First-principles data

| Compound | Space group | Case | Method | Remark | Result |
|---|---|---|---|---|---|
| hydroxylated bixbyite Y₂O₃(111) surface with 3.1 bridging OH groups per nm² | - | surface O atom (bonded to 3 Y, and to Hf of the adsorbate; 0.6 Å below the adsorbate-free surface's top heavy atom; one of 3 alike) beside reacted HfCl4 (split into Cl3Hf (on O and Y) and Cl (on Y)), areal coverage of 0.52 per square nanometer | r2SCAN ΔSCF on r2SCAN+rVV10 geometries | its lab check passed, but had no case like this; other products may be lower | O 1s core-level binding energy (CLBE, from the surface's pre-adsorption vacuum level, aligned to one measured peak) 533.58 eV; O 1s binding energy shift relative to the substrate peak 0.69 eV; initial-state contribution to the O 1s core-level shift relative to the substrate peak 0.56 eV; screening component of the substrate-referenced oxygen 1s binding-energy shift 0.13 eV |
| Si2N2O | Cmc21 | F on O's site next to F on O's site, in its lowest form at each charge | r2SCAN | the pair may not be bound; not checked against measurements | lowest principal elastic dipole moment at charge +2 and EF = Ev (positive sign: defect expands the lattice) -9.7 eV; intermediate principal value of the elastic dipole tensor (positive = expansive) for charge state +2, Fermi level at the VBM -1.2 eV; elastic dipole tensor, max. principal value (q = +2, EF at VBM, > 0 for expansion) 2.0 eV |
| Ge(111), with one Cl on each top Ge atom, after adsorbing 4.8 Cl per nm² | - | 1.25 nm² cell | RPBE//r2SCAN+rVV10 | a rebuilt layer, which a real surface needn't reach; r2SCAN+rVV10 missed its lab check on level shifts | change in the vacuum level from the unmodified surface, with potentials aligned deep in the slab 0.02 eV |
| N-decorated V_S near the interface between amorphous HfO₂ and monolayer WS₂ | - | z = 1.5 Å into the WS₂ monolayer, with z = 0 at interface 1 | r2SCAN+rVV10 | one site in one model; the same calculation in HSE06 missed its lab check | energy separation from the monolayer WS₂ VBM up to the (0/-1) transition level 0.46 eV |
| Mo_i in amorphous ZrO₂ | - | q = 0, mean over supercells | PBEsol on r2SCAN geometries | not checked against measurements; a learned potential made the glass; an electronic state is unsure | activation barrier for moving 10 Å from the ground-state site 3.23 eV |
| rhombohedral Pb₂ZrTiO₆ | R3m | Rh substituting for Ti | r2SCAN with HSE06 band edges | a further charge may be stable | most positive stable charge state 2 e |
| reactant-side minimum of the gas-phase abstraction Sc(N(CH₃)₂)3 + Cl = Sc(CH₃NCH₂)(N(CH₃)₂)2 + HCl | - | spin-1/2 state | ωB97X-D3(BJ) | - | carbon–hydrogen distance for the bond that the reaction cleaves 1.10 angstrom; Mayer bond order of the C–H bond broken in the reaction 0.94; d(Cl–H) for the bond formed by the reaction 3.11 angstrom; Cl–H Mayer BO (bond made in the reaction) 0.00 |
| one H atom on free-standing graphene with a 21.8° tilt boundary of pentagons and heptagons | - | - | HSE06-D3(BJ) on r2SCAN+rVV10 geometries | r2SCAN+rVV10 missed the one such barrier measured; bonds of the sheet break open; partly strain, at r2SCAN+rVV10's lattice constant | ΔE from the free atom to the saddle point for through-sheet diffusion 1.60 eV; transition-state energy for crossing the sheet vs. ½ H₂ 3.86 eV; energy at the transition state for passing through, with respect to adsorption on the pristine sheet 2.37 eV |